[GGA-PBEsol] Ti4ZrV3Ge4 [I-42m] (remark: doubtful): energy relative to the composition-weighted average of TiVGe and TiZrGe in their P4/nmm forms = 32.76 meV atom⁻¹